Computed values

sodalite-type Ca4Al6WO16 in I-43m, No. 217 | revTPSS | enthalpy of formation: -2.9 eV per atom